{"compound": "monoclinic AlScGaInO₆", "space_group": "#8", "method": "MACE-MPA-0 (machine-learned potential)", "vt (polycrystal) [km s⁻¹]": 3.683, "ΘD (elastic) [K]": 532.2}
{"compound": "D022-Ga₃Ti", "space_group": "#139", "method": "GGA-PBEsol", "remark": "doubtful: it includes the strain energy of another functional's geometry", "formation energy [eV atom⁻¹]": -0.43}